Simulation summary

| compound | system | functional | remark | lattice parameter fixed to that of the isolated monolayer [Å] | peak interlayer shear stress (out of AbbA CbbC stacking) [MPa] |
|---|---|---|---|---|---|
| antiparallel bilayer of GaSe-type InS sliding from AbbA BaaB to AbbA CbbC stacking | stacking order: bottom → top, anions: uppercase | optB86b-vdW | not checked against measurements | 3.868 | 365 |